DFT results

UK₂O₄ [Cmmm] by GAM (remark: without LO-TO splitting) → ω_max(Γ) 668 cm-1
10H-ZnS [P6₃mc] by GW (G0W0 from PBE) → theoretical lowest direct band-gap energy E_dir 3.172 eV; vs experiment: ZnS (sphalerite, F-43m): band gap 3.6 eV